First-principles data

Task: estimate the PBEsol result for RbBeAs [No. 194] (on the lattice of RbBeP).
Answer: K_0 58 GPa